Simulation summary

amorphous InGaZnO4 with a low mass density of 4.75 g cm⁻³, Zn atom (bonded to 4 O; 3.60 Å from the defect) at an O vacancy holding one H (charge +1; as H on metal; the missing O was bonded to 1 In, 1 Ga and 1 Zn; nearest metals In at 2.0 Å, Zn at 2.0 Å, Ga at 3.4 Å, In at 3.6 Å and Zn at 4.1 Å) | r2SCAN meta-GGA (remark: such values missed their lab check; a learned potential made the glass) | electric quadrupole interaction constant C_Q(⁶⁷Zn): 17.5 MHz | η_Q: 0.56